[r²SCAN+rVV10] MnS in R-3m, neutral S interstitial, 28-atom cell, S-rich (remark: doubtful: it includes the strain energy of another functional's geometry): defect formation energy = 3.66 eV
[PET-OMat-S (machine-learned potential)] silica in P1, triclinic, H_i (q = 0) defect, Si-rich limit, 24-atom supercell: defect formation energy = 2.30 eV
[PBE+D3(BJ)] SnBi2Sb2Te7 in P-3m1, neutral Bi vacancy, 36-atom cell, from the pure elements: defect formation energy = 2.02 eV
[PET-OMat-S (machine-learned potential)] In3Ga2P3As2 in Imm2, neutral In vacancy (site 2 of 3), 30-atom cell, from the pure elements: defect formation energy = 3.25 eV
[GGA-PBEsol] Ge5Si2C in P3m1, trigonal, V_Ge (q = 0) defect (site 3 of 5), 32-atom simulation cell, with respect to the elemental phases: defect formation energy = 2.49 eV
[GGA-PBEsol] K6Si2O7 in P21/c, monoclinic, V_K (q = 0) defect (site 1 of 3), 30-atom simulation cell, with respect to the elemental phases: defect formation energy = 3.55 eV
[PET-MAD-S 1.6+D3(BJ) (machine-learned potential)] ordered SnS1.5Se0.5 in Imm2, orthorhombic, Li_i (q = 0) defect, 24-atom simulation cell, with respect to the elemental phases: defect formation energy = -2.22 eV
[GGA-PBE] WReO6 in P4/mmm, tetragonal, V_Re (q = 0) defect, 32-atom simulation cell, with respect to the elemental phases: defect formation energy = 12.46 eV
[SevenNet-l3i5 (machine-learned potential)] HfTi3O8 in Pm, neutral O vacancy (site 2 of 8), 24-atom cell, from the pure elements: defect formation energy = 6.10 eV
[rev-vdW-DF2] YGe2InTe5 in P3m1, neutral Ge vacancy (site 1 of 2), 36-atom cell, from the pure elements (remark: doubtful): defect formation energy = 0.70 eV
[GGA-PBEsol] ordered Mg0.375Zn0.625O in P3m1, trigonal, V_O (q = 0) defect (site 7 of 8), 48-atom simulation cell, with respect to the elemental phases: defect formation energy = 3.81 eV
[GGA-PBEsol] ordered Mg0.5Zn0.5Se in R-3m, rhombohedral, Se_i (q = 0) defect, 28-atom simulation cell, with respect to the elemental phases: defect formation energy = 1.58 eV
[r²SCAN] In5P3Sb2 in Cm, neutral P vacancy (site 3 of 3), 30-atom cell, from the pure elements: defect formation energy = 2.78 eV
[SevenNet-l3i5 (machine-learned potential)] InAu2BiSb2 in R3m, rhombohedral, V_Sb (q = 0) defect (10-fold site), 24-atom simulation cell, with respect to the elemental phases (remark: doubtful: it relaxed to a cell whose proportions differ from the given one's by over 8%): defect formation energy = 0.08 eV
[MACE-MPA-0 (machine-learned potential)] ordered Mg0.5Zn0.5O in P3m1, trigonal, V_O (q = 0) defect (site 6 of 6), 36-atom simulation cell, with respect to the elemental phases: defect formation energy = 4.83 eV
[WC] zinc-blende GaN in F-43m, neutral N vacancy, 32-atom cell, Ga-rich (remark: doubtful: it includes the strain energy of another functional's geometry): defect formation energy = 2.74 eV
[vdW-DF2] ordered Ba0.5Sr0.5Si2 in I-4m2, tetragonal, V_Si (q = 0) defect (site 1 of 2), 30-atom simulation cell, with respect to the elemental phases (remark: doubtful: it includes the strain energy of another functional's geometry): defect formation energy = -0.08 eV
[r²SCAN] CaB6 in Pm-3m, neutral B vacancy, 56-atom cell, B-rich: defect formation energy = 4.73 eV
[PET-OMat-S (machine-learned potential)] manganese thiochromite in I41/amd, tetragonal, Cr_Mn (q = 0) defect, 28-atom simulation cell, with respect to the elemental phases: defect formation energy = 0.54 eV
[GGA-PBEsol] In2GaSb3 in P3m1, trigonal, V_Sb (q = 0) defect (next to 4 In), 24-atom simulation cell, with respect to the elemental phases: defect formation energy = 2.04 eV
[GGA-PBE] silicon carbide in Imm2, orthorhombic, V_C (q = 0) defect (site 2 of 3), Si-rich limit, 30-atom supercell: defect formation energy = 2.55 eV
[PET-OMAD-S (machine-learned potential)] NbMoSe2Te2 in P-6m2, hexagonal, V_Nb (q = 0) defect, 24-atom simulation cell, with respect to the elemental phases (remark: doubtful: it includes the strain energy of another functional's geometry): defect formation energy = 4.63 eV
[vdW-DF] kyanite (Al2SiO5) in P-1, triclinic, V_O (q = 0) defect (site 5 of 10), 32-atom simulation cell, with respect to the elemental phases (remark: doubtful: it includes the strain energy of another functional's geometry): defect formation energy = 7.05 eV
[PET-MAD-S 1.6+D3(BJ) (machine-learned potential)] In2Ga2SSe3 in P3m1, neutral Se vacancy (site 3 of 3), 32-atom cell, from the pure elements: defect formation energy = 3.54 eV
[GGA-PBEsol] CsRbPdCl6 in F-43m, cubic, V_Rb (q = 0) defect, 36-atom simulation cell, with respect to the elemental phases: defect formation energy = 5.45 eV
[GGA-PBEsol] Hf3Ti2Ga3 in P63/mcm, hexagonal, V_Ti (q = 0) defect, 32-atom simulation cell, with respect to the elemental phases: defect formation energy = 3.09 eV
[GGA-PBEsol] InGaPAs in R3m, rhombohedral, V_In (q = 0) defect, 28-atom simulation cell, with respect to the elemental phases: defect formation energy = 2.46 eV
[PBE+D3(BJ)] TiSn2S3Se3 in P3m1, trigonal, Se_S (q = 0) defect (site 2 of 3), 36-atom simulation cell, with respect to the elemental phases: defect formation energy = 0.30 eV
[LDA] ScInGaN3 in Imm2, orthorhombic, V_Sc (q = 0) defect, -2.4% biaxial strain in the (001) plane ({001} in the parent tetragonal cell), 30-atom supercell, referenced to the pure elements (remark: doubtful: it includes the strain energy of another functional's geometry): defect formation energy = 10.05 eV
[MACE-MPA-0 (machine-learned potential)] ordered Cd0.5Zn0.5S in P-4m2, tetragonal, Zn_S (q = 0) defect, 32-atom simulation cell, with respect to the elemental phases: defect formation energy = 3.32 eV
[GGA-PBE] WMo2S6, Mo_W (q = 0) defect in a sheet, 36-atom simulation cell, with respect to the elemental phases (remark: doubtful: it includes the strain energy of another functional's geometry): defect formation energy = -0.20 eV
[MACE-MPA-0+D3(BJ) (machine-learned potential)] magnesium germanium nitride in R-3m, rhombohedral, V_Mg (q = 0) defect, 28-atom simulation cell, with respect to the elemental phases: defect formation energy = 3.68 eV